{"formula": "tetragonal Mg2TiO4", "sg": "P4122", "case": "Mo-for-Ti substitution, 1/4 substitution", "xc": "HLE16", "total spin magnetic moment of the cell [μB]": 2.001, "largest local magnetic moment (spin contribution) [μB]": 1.905}
{"formula": "rock salt MgSe", "sg": "Fm-3m", "case": "Sn-for-Se substitution, 1/27 substitution", "xc": "PBEsol", "total spin magnetic moment of the cell [μB]": 2, "largest local magnetic moment (spin contribution) [μB]": 0.571}